* the reaction SiHCl3* → SiHCl2* + Cl* on Si-terminated TaSi2(10-12) precovered with 17.7 Ta per nm², 1.53 nm² cell: optB88-vdW//rev-vdW-DF2 (remark: the same calculation in rev-vdW-DF2 missed its lab check on clean surfaces' barriers; the layer has a lower arrangement that the search missed; the saddle is mainly another motion than the bond's breaking; the clean surface's value is doubtful; further bonds break past the saddle; it binds differently on the clean surface) difference in gas-referenced transition-state energy between the covered and clean surfaces (covered − clean) -0.98 eV
* reaction Cu(hfac)2(g) + Al(CH3)3(g) → CuAl(s) + 7/4 Hhfac(g) + 3/4 CH3CCH(g) + 3/2 CH3F(g) + 1/2 CO(g), Hhfac: hexafluoroacetylacetone (enol), hfac: hexafluoroacetylacetonate: r²SCAN+rVV10//rev-vdW-DF2 (remark: this method missed its lab check, putting depositions too far uphill) reaction energy from total electronic energies 1.23 eV, reaction free energy at 200 °C with each gas at 1 bar -0.53 eV, reaction free energy at 300 °C with each gas at 1 bar -0.89 eV, reaction free energy at 400 °C with each gas at 1 bar -1.23 eV
* amorphous In-Ga-Zn oxide (In:Ga:Zn = 3:1:1), O atom (bonded to 3 In and 1 Zn; 2.65 Å from the defect) at an O vacancy with one H 2.9 Å away (charge -1; as H on metal; the missing O was bonded to 2 In, 1 Ga and 1 Zn; the metals nearest to the vacant site are Ga at 1.4 Å, In at 2.0 Å, In at 2.2 Å, Zn at 2.4 Å and Ga at 3.2 Å): r2SCAN (remark: not checked against measurements; a learned potential made the glass; the structure isn't a minimum in HSE06; it may ionize in a larger cell; metals trap two of the electrons, and in HSE06 such forms are almost never as stable as charge +1; without the cell's charged background, about 0.2 eV higher per unit of positive charge; with the core hole its sign may differ) initial-state O 1s core-level binding energy shift relative to the O average in the defect-free film 0.58 eV, defect-induced initial-state shift in the O 1s binding energy of the same atom 0.05 eV
* otherwise clean GaN(10-10), with one Sc atom in the nearest like top site that isn't bonded to the site, reaction H* + H* → H2(g) (recombinative desorption) at two bonded surface atoms (Ga-H and N-H), 1.32 nm² cell: r²SCAN+rVV10 R(H-H) in the transition-state geometry, new bond 1.01 angstrom, TS bond length of the Ga–H bond that is cleaved 2.36 angstrom, TS bond length of the N–H bond that is cleaved 1.41 angstrom, minimum possible magnitude of the imaginary frequency at the saddle point 1330 cm^-1
* (101) surface of α-cristobalite SiO$_2$ with 4.9 Q³ silanols per nm², reaction Al-O-H* + TiCl4 → Al-O-TiCl3* + HCl (next cycle's ligand exchange; following O-H* + AlMe3 → O-AlMe2* + CH4 and then O-AlMe2* + H2O → O-AlMe(OH)* + CH4 and then O-AlMe(OH)* + H2O → O-Al(OH)2* + CH4; the grafted Al is bonded to one O and one OH of the surface), slab area 1.63 nm² per cell: HSE06-D3(BJ)//r²SCAN+rVV10 (remark: r2SCAN+rVV10 missed its lab check on barriers; the starting surface has a lower form) energy barrier relative to the adsorbed reactants 0.75 eV, ΔE$_{TS}$ (vs. separated reactants) -0.44 eV, reverse barrier height measured from the adsorbed product state 0.43 eV, overall kinetic barrier (largest E$_{later}$ − E$_{earlier}$ over all pairs of states, counting desorption) 0.75 eV
* metal-ferroelectric-metal stack of (001)-oriented P4mm PbZr$_{0.5}$Ti$_{0.5}$O$_3$ and Pt(001) electrodes at zero bias, 16 cation planes thick, ending in (Zr,Ti)O2 below and PbO above, ordered alloy, fcc Pt strained to fit the film, abrupt single-domain model, at the top electrode: PBEsol with a finer k-mesh on r²SCAN+rVV10 geometries (remark: the same calculation in r2SCAN+rVV10 missed its lab check; includes any change in the interface's bonding) change in electron barrier height on polarisation reversal (pointing away from the electrode minus towards it) 0.68 eV
* cassiterite (O$_2$Sn), defect pair of substitutional N on the O site and substitutional F on the O site, charge +1, spin 1/2, about C2v symmetry, nucleus: Sn with 4 O at 2.01 to 2.05 Å, 1 N at 2.09 Å and 1 F at 2.24 Å, 2.09 Å from the atom with the most spin, mean of 2 alike: HSE06 (remark: the isotropic part lacks core polarization) a$_{iso}$(¹¹⁹Sn) 430 MHz, axial component b of the tin-119 hyperfine tensor (A∥ = A$_{iso}$ + 2b) 10.1 MHz
* gas-phase dissociation Co(MeCp)(chd) → Co(MeCp) + chd, chd: 1,3-cyclohexadiene: r²SCAN-D4//ωB97X-D3(BJ) (remark: not checked against measurements) bond cleavage energy at 0 K 3.34 eV